Computed values

With DFT-r2SCAN, we obtain for GaSi3O3N3 (P-6m2) a volume of 15.4 Å³/atom.
With DFT-r2SCAN, we obtain for tetragonal OsRh15As8 (P-42m) a volume of 15.4 Å³/atom.
With DFT-HSE06, we obtain for trigonal Hf2GeSeS4 (P3m1) a volume of 26.9 Å³/atom.
Calculations on Sr5La2Pd17 (P-3m1) with DFT-r2SCAN yield a volume of 19.7 Å³/atom.